non-crystalline TiO₂ with 4.1 OH groups per square nanometre and Ru(EtCp) grafted onto O by reaction of 1,1′-diethylruthenocene with a surface O-H group (EtCpH eliminated), H2 adsorbed, 1.46 nm² supercell, gas pressure 10 Pa by transition-state theory on HSE06-D3(BJ)//r2SCAN+rVV10 (remark: not checked against measurements; includes a rearrangement of the surface; one patch of a glass that a learned potential made; the adsorbed molecule has a nearly broken bond) → log10 of the fractional coverage of physisorbed or chemisorbed intact molecules in equilibrium with the gas at 250 °C, not counting reactions -7.1
amorphous Si3N4 with 4.3 NH2 and 4.3 NH per nm², Mo(CO)6 adsorbed on a full inhibitor layer of butylamine (bound by BuNH2 → C4H11N*; 1.7 per nm²), less one molecule per cell,, 1.16 nm² cell, gas at 10 Pa by transition-state theory on rev-vdW-DF2//r2SCAN+rVV10 (remark: not checked against measurements; one patch of a glass that a learned potential made; the slab has a lower form; with estimated vibrations) → log10 of the fractional coverage of physisorbed or chemisorbed intact molecules in equilibrium with the gas at 250 °C, not counting reactions -8.8
amorphous SiO₂ surface bearing 4.1 OH groups per nm², bis(ethylcyclopentadienyl)ruthenium adsorbed on a full inhibitor layer of trimethoxy(propyl)silane (bound by Si(nPr)(OMe)3 + H* → SiC5H13O2* + CH4O; 2.8 per nm²), 1.45 nm² supercell, gas pressure 10 Pa by transition-state theory on optB88-vdW//r2SCAN+rVV10 (remark: not checked against measurements; one patch of a glass that a learned potential made; the slab has a lower form; with estimated vibrations) → log10 of the fractional coverage of physisorbed or chemisorbed intact molecules in equilibrium with the gas at 250 °C, not counting reactions -6.9
clean (0001) surface of ruthenium, (cyclopentadienyl)tris(dimethylamido)hafnium adsorbed on a full inhibitor layer of hexanethiol (bound by HexSH → C6H13S* + ½ H2; 5.7 per nm²), 1.57 nm² supercell, gas pressure 10 Pa by transition-state theory on rev-vdW-DF2//r2SCAN+rVV10 (remark: not checked against measurements; with estimated vibrations) → log10 of the fractional coverage of physisorbed or chemisorbed intact molecules in equilibrium with the gas at 250 °C, not counting reactions -12.2
amorphous Al₂O₃ surface bearing 7.2 OH groups per nm², MoO2Cl2 adsorbed on a full inhibitor layer of pivalic acid (bound by tBuCOOH + OH* → C5H9O2* + H2O; 3.6 per nm²), 1.11 nm² supercell, gas pressure 10 Pa by transition-state theory on r2SCAN+rVV10 (remark: not checked against measurements; one patch of a glass that a learned potential made; the slab has a lower form; with estimated vibrations) → log10 of the fractional coverage of physisorbed or chemisorbed intact molecules in equilibrium with the gas at 400 °C, not counting reactions -10.9
hydroxylated monoclinic ZrO₂(1̄11) facet bearing 4.5 bridging OH groups per square nanometer, MoO2Cl2 adsorbed on a full inhibitor layer of acetylacetone (enol) (bound by Hacac + OH* → C5H7O2* + H2O; 3.0 per nm²), 1.33 nm² supercell, gas pressure 10 Pa by transition-state theory on HSE06-D3(BJ)//r2SCAN+rVV10 (remark: not checked against measurements; with estimated vibrations) → log10 of the fractional coverage of physisorbed or chemisorbed intact molecules in equilibrium with the gas at 400 °C, not counting reactions -8.3
clean (110) surface of molybdenum, bis(tert-butylimido)bis(dimethylamido)molybdenum adsorbed on a full inhibitor layer of 3-hexyne (bound by hexyne → C6H9* + ½ H2; 3.3 per nm²), less one molecule per cell,, 1.54 nm² supercell, gas pressure 10 Pa by transition-state theory on r2SCAN+rVV10 (remark: not checked against measurements; with estimated vibrations) → log10 of the fractional coverage of physisorbed or chemisorbed intact molecules in equilibrium with the gas at 250 °C, not counting reactions -7.6
clean (110) surface of tungsten, tetrakis(dimethylamido)hafnium adsorbed on a full inhibitor layer of 1-hexyne (bound by BuCCH → C6H9* + ½ H2; 5.4 per nm²), less one molecule per cell,, 1.48 nm² supercell, gas pressure 10 Pa by transition-state theory on r2SCAN+rVV10 (remark: not checked against measurements; with estimated vibrations) → log10 of the fractional coverage of physisorbed or chemisorbed intact molecules in equilibrium with the gas at 250 °C, not counting reactions -10.4
amorphous HfO₂ surface bearing 6.7 OH groups per nm², bis(ethylcyclopentadienyl)ruthenium adsorbed on a full inhibitor layer of acetic acid (bound by AcOH + OH* → C2H3O2* + H2O; 6.7 per nm²), less one molecule per cell,, 1.19 nm² supercell, gas pressure 10 Pa by transition-state theory on r2SCAN+rVV10 (remark: not checked against measurements; one patch of a glass that a learned potential made; with estimated vibrations) → log10 of the fractional coverage of physisorbed or chemisorbed intact molecules in equilibrium with the gas at 250 °C, not counting reactions -8.6
Si0.5Ge0.5(100), with OH on each dimer's Si and H on its Ge, on alternate sides of the row, aniline adsorbed, 1.22 nm² supercell, gas pressure 10 Pa by transition-state theory on rev-vdW-DF2//r2SCAN+rVV10 (remark: not checked against measurements; one random arrangement of the alloy) → log10 of the fractional coverage of physisorbed or chemisorbed intact molecules in equilibrium with the gas at 250 °C, not counting reactions -7.3
amorphous Ta2O5 with 4.7 OH per nm², tetrakis(dimethylamido)hafnium adsorbed on a full inhibitor layer of acetic acid (bound by AcOH + OH* → C2H3O2* + H2O; 3.9 per nm²), less one molecule per cell,, 1.27 nm² cell, gas at 10 Pa by transition-state theory on rev-vdW-DF2//r2SCAN+rVV10 (remark: not checked against measurements; one patch of a glass that a learned potential made; the slab has a lower form; with estimated vibrations) → log10 of the fractional coverage of physisorbed or chemisorbed intact molecules in equilibrium with the gas at 250 °C, not counting reactions -10.4
bare (001) face of TiSi₂ in the C54 structure (Strukturbericht notation), MoCl5 adsorbed, 1.57 nm² supercell, gas pressure 10 Pa by transition-state theory on rev-vdW-DF2//r2SCAN+rVV10 (remark: not checked against measurements; the slab has a lower form) → log10 of the fractional coverage of physisorbed or chemisorbed intact molecules in equilibrium with the gas at 250 °C, not counting reactions 0.0